Calculated properties

short-circuited TaC(111)/AlN(0001)/TaC(111) capacitor with a wurtzite film and C-terminated electrodes, 8 cation planes thick, rock-salt TaC strained to fit the film, abrupt single-domain model by RPBE on r²SCAN+rVV10 geometries (remark: the same calculation in HSE06 missed its lab check) -> n-type Schottky barrier with polarisation pointing away from the interface 1.32 eV, electron SBH at the interface on the head side of the polarization vector 2.92 eV, hole injection barrier at the electrode from which the polarization points away 3.06 eV, E<sub>F</sub> − E<sub>V</sub> at the interface that the polarisation points towards 1.46 eV
shorted SrRuO<sub>3</sub>(001)/PbTiO<sub>3</sub>(001)/SrRuO<sub>3</sub>(001) MFM stack (tetragonal P4mm ferroelectric, SrO electrode termination), 25 cation planes thick, ending in TiO2, cubic perovskite SrRuO3 strained to fit the film, abrupt single-domain model by TASK on r²SCAN+rVV10 geometries (remark: the same calculation in HSE06 missed its lab check; sensitive to spin; carriers spilled into the film in r2SCAN+rVV10, so barriers and fields reflect a pinned band edge, not the interface) -> n-type Schottky barrier with polarisation pointing away from the interface 2.02 eV, electron SBH at the interface on the head side of the polarization vector -0.31 eV, hole injection barrier at the electrode from which the polarization points away 0.45 eV, E<sub>F</sub> − E<sub>V</sub> at the interface that the polarisation points towards 2.78 eV
short-circuited Mo(110)/Pca2_1-Hf<sub>0.5</sub>Zr<sub>0.5</sub>O<sub>2</sub>(001)/Mo(110) heterostructure, 8 cation planes thick, ordered alloy, bcc Mo strained to fit the film, abrupt single-domain model, polarization counted from cubic fluorite, with 1 O added for each outermost cation at its top interface, polarized toward the top interface by LDA on r²SCAN+rVV10 geometries (remark: the same calculation in HSE06 missed its lab check) -> n-type Schottky barrier with polarisation pointing away from the interface 1.28 eV, electron SBH at the interface on the head side of the polarization vector 1.28 eV, hole injection barrier at the electrode from which the polarization points away 2.71 eV, E<sub>F</sub> − E<sub>V</sub> at the interface that the polarisation points towards 2.71 eV
a shorted capacitor of tetragonal (P4mm) BaTiO3 (001) between Au(001) electrodes, 16 cation planes thick, ending in TiO2 below and BaO above, fcc Au strained to fit the film, abrupt single-domain model, polarized toward the top interface, reached by spontaneous reversal from the opposite polarity by PBEsol on r²SCAN+rVV10 geometries (remark: the same calculation in HSE06 missed its lab check; sensitive to the k-mesh; a band edge is near the Fermi level in r2SCAN+rVV10, so carriers may spill into the film) -> n-type Schottky barrier with polarisation pointing away from the interface 0.11 eV, electron SBH at the interface on the head side of the polarization vector 0.28 eV, hole injection barrier at the electrode from which the polarization points away 1.72 eV, E<sub>F</sub> − E<sub>V</sub> at the interface that the polarisation points towards 1.55 eV
a shorted capacitor of wurtzite AlN (0001) between N-ended NbN(111) electrodes, 8 cation planes thick, rock-salt NbN strained to fit the film, abrupt single-domain model by HSE06 band edges on the r²SCAN+rVV10 line-up (remark: this method missed its lab check; an electrode reconstructed) -> n-type Schottky barrier with polarisation pointing away from the interface 4.37 eV, electron SBH at the interface on the head side of the polarization vector 3.36 eV, hole injection barrier at the electrode from which the polarization points away 1.27 eV, E<sub>F</sub> − E<sub>V</sub> at the interface that the polarisation points towards 2.28 eV
a shorted capacitor of polar (Pca21) Hf0.5Zr0.5O2 (001) between W(110) electrodes, 8 cation planes thick, ordered alloy, bcc W strained to fit the film, abrupt single-domain model, polarization counted from cubic fluorite, with Nb in place of all the outermost cations and 1/2 O added for each outermost cation at its top interface, polarized away from the top interface by PBEsol with a finer k-mesh on r²SCAN+rVV10 geometries (remark: the same calculation in HSE06 missed its lab check) -> n-type Schottky barrier with polarisation pointing away from the interface 1.48 eV, electron SBH at the interface on the head side of the polarization vector 1.65 eV, hole injection barrier at the electrode from which the polarization points away 2.58 eV, E<sub>F</sub> − E<sub>V</sub> at the interface that the polarisation points towards 2.41 eV
shorted FeCAP made of (001)-oriented Pca21 Hf<sub>0.5</sub>Zr<sub>0.5</sub>O<sub>2</sub> and (111)-oriented, titanium-terminated TiN electrodes, 8 cation planes thick, ordered alloy, rock-salt TiN strained to fit the film, abrupt single-domain model, polarization counted from cubic fluorite, with 1/2 O removed for each outermost cation at its top interface, polarized toward the top interface by PBEsol with a finer k-mesh on r²SCAN+rVV10 geometries (remark: the same calculation in HSE06 missed its lab check; the film became distorted at an interface) -> n-type Schottky barrier with polarisation pointing away from the interface 0.70 eV, electron SBH at the interface on the head side of the polarization vector 0.53 eV, hole injection barrier at the electrode from which the polarization points away 3.32 eV, E<sub>F</sub> − E<sub>V</sub> at the interface that the polarisation points towards 3.49 eV
a shorted capacitor of tetragonal (P4mm) BaTiO3 (001) between Co-ended CoAl(001) electrodes, 17 cation planes thick, ending in BaO, CsCl-type CoAl strained to fit the film, abrupt single-domain model by PBEsol on r²SCAN+rVV10 geometries (remark: the same calculation in HSE06 missed its lab check; sensitive to spin; carriers spilled into the film in r2SCAN+rVV10, so barriers and fields reflect a pinned band edge, not the interface) -> n-type Schottky barrier with polarisation pointing away from the interface 0.41 eV, electron SBH at the interface on the head side of the polarization vector -0.20 eV, hole injection barrier at the electrode from which the polarization points away 1.40 eV, E<sub>F</sub> − E<sub>V</sub> at the interface that the polarisation points towards 2.01 eV
shorted MIM structure with iridium-terminated IrAl(001) plates and a (001)-oriented P4mm PbTiO<sub>3</sub> insulator, 17 cation planes thick, ending in PbO, CsCl-type IrAl strained to fit the film, abrupt single-domain model by TASK on r²SCAN+rVV10 geometries (remark: the same calculation in HSE06 missed its lab check; the electrode is strained by up to 8.3%; sensitive to the k-mesh) -> n-type Schottky barrier with polarisation pointing away from the interface 1.01 eV, electron SBH at the interface on the head side of the polarization vector 0.91 eV, hole injection barrier at the electrode from which the polarization points away 1.53 eV, E<sub>F</sub> − E<sub>V</sub> at the interface that the polarisation points towards 1.63 eV
shorted FeCAP made of (001)-oriented Pca21 Hf<sub>0.5</sub>Zr<sub>0.5</sub>O<sub>2</sub> and (111)-oriented, carbon-terminated TiC electrodes, 8 cation planes thick, ordered alloy, rock-salt TiC strained to fit the film, single domain, polarization counted from cubic fluorite by r²SCAN+rVV10 (remark: the same calculation in HSE06 missed its lab check; an electrode reconstructed; an interface reacted) -> n-type Schottky barrier with polarisation pointing away from the interface 1.99 eV, electron SBH at the interface on the head side of the polarization vector 2.20 eV, hole injection barrier at the electrode from which the polarization points away 2.67 eV, E<sub>F</sub> − E<sub>V</sub> at the interface that the polarisation points towards 2.46 eV
metal-ferroelectric-metal stack of (001)-oriented P4mm PbTiO<sub>3</sub> and Pt(001) electrodes at zero bias, 13 cation planes thick, ending in TiO2, fcc Pt strained to fit the film, abrupt single-domain model by RPBE on r²SCAN+rVV10 geometries (remark: the same calculation in HSE06 missed its lab check; a band edge is near the Fermi level in r2SCAN+rVV10, so carriers may spill into the film) -> n-type Schottky barrier with polarisation pointing away from the interface 0.66 eV, electron SBH at the interface on the head side of the polarization vector 0.14 eV, hole injection barrier at the electrode from which the polarization points away 1.10 eV, E<sub>F</sub> − E<sub>V</sub> at the interface that the polarisation points towards 1.62 eV
a shorted capacitor of tetragonal (P4mm) PbZr0.5Ti0.5O3 (001) between RuO2-ended SrRuO3(001) electrodes, 17 cation planes thick, ending in PbO, ordered alloy, cubic perovskite SrRuO3 strained to fit the film, abrupt single-domain model by r²SCAN+rVV10 (remark: the same calculation in HSE06 missed its lab check; sensitive to spin) -> n-type Schottky barrier with polarisation pointing away from the interface 1.94 eV, electron SBH at the interface on the head side of the polarization vector 0.77 eV, hole injection barrier at the electrode from which the polarization points away 0.88 eV, E<sub>F</sub> − E<sub>V</sub> at the interface that the polarisation points towards 2.05 eV
a shorted capacitor of tetragonal (P4mm) KNbO3 (001) between TiC(001) electrodes, 17 cation planes thick, ending in NbO2, rock-salt TiC strained to fit the film, abrupt single-domain model by LDA on r²SCAN+rVV10 geometries (remark: the same calculation in HSE06 missed its lab check; the electrode is strained by up to 8.1%; sensitive to the k-mesh; carriers spilled into the film in r2SCAN+rVV10, so barriers and fields reflect a pinned band edge, not the interface) -> n-type Schottky barrier with polarisation pointing away from the interface -0.16 eV, electron SBH at the interface on the head side of the polarization vector -0.46 eV, hole injection barrier at the electrode from which the polarization points away 1.68 eV, E<sub>F</sub> − E<sub>V</sub> at the interface that the polarisation points towards 1.98 eV
short-circuited CoSi<sub>2</sub>(001)/AlN(0001)/CoSi<sub>2</sub>(001) capacitor with a wurtzite film and Co-terminated electrodes, 8 cation planes thick, fluorite-type CoSi2 strained to fit the film, abrupt single-domain model by r²SCAN+rVV10 (remark: the same calculation in HSE06 missed its lab check; an electrode reconstructed) -> n-type Schottky barrier with polarisation pointing away from the interface 3.61 eV, electron SBH at the interface on the head side of the polarization vector 2.19 eV, hole injection barrier at the electrode from which the polarization points away 1.28 eV, E<sub>F</sub> − E<sub>V</sub> at the interface that the polarisation points towards 2.70 eV
a shorted capacitor of polar (Pca21) HfO2 (001) between N-ended WN(0001) electrodes, 8 cation planes thick, NiAs-type WN strained to fit the film, abrupt single-domain model, polarization counted from cubic fluorite by LDA on r²SCAN+rVV10 geometries (remark: the same calculation in HSE06 missed its lab check; the electrode is strained by up to 6.7%; an electrode reconstructed) -> n-type Schottky barrier with polarisation pointing away from the interface 1.63 eV, electron SBH at the interface on the head side of the polarization vector 3.96 eV, hole injection barrier at the electrode from which the polarization points away 2.79 eV, E<sub>F</sub> − E<sub>V</sub> at the interface that the polarisation points towards 0.47 eV
shorted LaNiO<sub>3</sub>(001)/KNbO<sub>3</sub>(001)/LaNiO<sub>3</sub>(001) MFM stack (tetragonal P4mm ferroelectric, NiO<sub>2</sub> electrode termination), 17 cation planes thick, ending in KO, cubic perovskite LaNiO3 strained to fit the film, abrupt single-domain model by spin-polarized r²SCAN+rVV10 on geometries relaxed without spin (remark: the same calculation in HSE06 missed its lab check; sensitive to spin; carriers spilled into the film in r2SCAN+rVV10, so barriers and fields reflect a pinned band edge, not the interface) -> n-type Schottky barrier with polarisation pointing away from the interface 2.08 eV, electron SBH at the interface on the head side of the polarization vector 1.68 eV, hole injection barrier at the electrode from which the polarization points away -0.11 eV, E<sub>F</sub> − E<sub>V</sub> at the interface that the polarisation points towards 0.30 eV
a shorted capacitor of polar (Pca21) Hf0.5Zr0.5O2 (001) between Ti-ended TiB2(0001) electrodes, 8 cation planes thick, ordered alloy, AlB2-type TiB2 strained to fit the film, abrupt single-domain model, polarization counted from cubic fluorite by PBEsol with a finer k-mesh on r²SCAN+rVV10 geometries (remark: the same calculation in HSE06 missed its lab check; a band edge is near the Fermi level in r2SCAN+rVV10, so carriers may spill into the film) -> n-type Schottky barrier with polarisation pointing away from the interface 0.68 eV, electron SBH at the interface on the head side of the polarization vector 0.21 eV, hole injection barrier at the electrode from which the polarization points away 3.34 eV, E<sub>F</sub> − E<sub>V</sub> at the interface that the polarisation points towards 3.81 eV
a shorted capacitor of wurtzite Al0.67Sc0.33N (0001) between Mo(110) electrodes, 6 cation planes thick, ordered alloy with zigzag chains of the rarer cation, bcc Mo strained to fit the film, abrupt single-domain model by LDA on r²SCAN+rVV10 geometries (remark: the same calculation in HSE06 missed its lab check; the film is so thin that its interfaces distort its middle) -> n-type Schottky barrier with polarisation pointing away from the interface 0.65 eV, electron SBH at the interface on the head side of the polarization vector 1.10 eV, hole injection barrier at the electrode from which the polarization points away 2.09 eV, E<sub>F</sub> − E<sub>V</sub> at the interface that the polarisation points towards 1.63 eV
shorted SrRuO<sub>3</sub>(001)/BaTiO<sub>3</sub>(001)/SrRuO<sub>3</sub>(001) MFM stack (tetragonal P4mm ferroelectric, RuO<sub>2</sub> electrode termination), 17 cation planes thick, ending in BaO, cubic perovskite SrRuO3 strained to fit the film, abrupt single-domain model, with Pb in place of all the outermost cations at its top interface, polarized toward the top interface by PBEsol on r²SCAN+rVV10 geometries (remark: the same calculation in HSE06 missed its lab check; sensitive to spin; a band edge may be pinned at the Fermi level) -> n-type Schottky barrier with polarisation pointing away from the interface 0.79 eV, electron SBH at the interface on the head side of the polarization vector 0.13 eV, hole injection barrier at the electrode from which the polarization points away 1.01 eV, E<sub>F</sub> − E<sub>V</sub> at the interface that the polarisation points towards 1.68 eV
BaTiO<sub>3</sub>(001) thin-film capacitor (polar tetragonal P4mm phase) with TiN(001) electrodes at zero bias (short circuit), 17 cation planes thick, ending in TiO2, rock-salt TiN strained to fit the film, abrupt single-domain model by PBEsol on r²SCAN+rVV10 geometries (remark: the same calculation in HSE06 missed its lab check; the electrode is strained by up to 6.1%; carriers spilled into the film in r2SCAN+rVV10, so barriers and fields reflect a pinned band edge, not the interface) -> n-type Schottky barrier with polarisation pointing away from the interface -0.09 eV, electron SBH at the interface on the head side of the polarization vector -0.27 eV, hole injection barrier at the electrode from which the polarization points away 1.90 eV, E<sub>F</sub> − E<sub>V</sub> at the interface that the polarisation points towards 2.09 eV
shorted FeCAP made of (001)-oriented Pca21 HfO<sub>2</sub> and (111)-oriented, niobium-terminated NbN electrodes, 8 cation planes thick, rock-salt NbN strained to fit the film, abrupt single-domain model, polarization counted from cubic fluorite by HSE06 band edges on the r²SCAN+rVV10 line-up (remark: this method missed its lab check) -> n-type Schottky barrier with polarisation pointing away from the interface 1.82 eV, electron SBH at the interface on the head side of the polarization vector 2.46 eV, hole injection barrier at the electrode from which the polarization points away 4.36 eV, E<sub>F</sub> − E<sub>V</sub> at the interface that the polarisation points towards 3.72 eV
a shorted capacitor of polar (Pca21) Hf0.5Zr0.5O2 (111) between Ru(0001) electrodes, 6 cation planes thick, ordered alloy, hcp Ru strained to fit the film, abrupt single-domain model, polarization counted from cubic fluorite, with 1/2 O removed and 1/2 N added for each outermost cation at its top interface, polarized away from the top interface by PBEsol with a finer k-mesh on r²SCAN+rVV10 geometries (remark: the same calculation in HSE06 missed its lab check) -> n-type Schottky barrier with polarisation pointing away from the interface 1.44 eV, electron SBH at the interface on the head side of the polarization vector 1.75 eV, hole injection barrier at the electrode from which the polarization points away 2.57 eV, E<sub>F</sub> − E<sub>V</sub> at the interface that the polarisation points towards 2.27 eV
short-circuited Ti(0001)/Pca2_1-HfO<sub>2</sub>(001)/Ti(0001) heterostructure, 8 cation planes thick, hcp Ti strained to fit the film, abrupt single-domain model, polarization counted from cubic fluorite by LDA on r²SCAN+rVV10 geometries (remark: the same calculation in HSE06 missed its lab check) -> n-type Schottky barrier with polarisation pointing away from the interface 0.89 eV, electron SBH at the interface on the head side of the polarization vector 0.68 eV, hole injection barrier at the electrode from which the polarization points away 3.39 eV, E<sub>F</sub> − E<sub>V</sub> at the interface that the polarisation points towards 3.61 eV
shorted MIM structure with iridium-terminated IrAl(001) plates and a (001)-oriented P4mm BaTiO<sub>3</sub> insulator, 17 cation planes thick, ending in TiO2, CsCl-type IrAl strained to fit the film, abrupt single-domain model by TASK on r²SCAN+rVV10 geometries (remark: the same calculation in HSE06 missed its lab check; the electrode is strained by up to 6.2%; carriers spilled into the film in r2SCAN+rVV10, so barriers and fields reflect a pinned band edge, not the interface) -> n-type Schottky barrier with polarisation pointing away from the interface 0.36 eV, electron SBH at the interface on the head side of the polarization vector -0.27 eV, hole injection barrier at the electrode from which the polarization points away 2.26 eV, E<sub>F</sub> − E<sub>V</sub> at the interface that the polarisation points towards 2.88 eV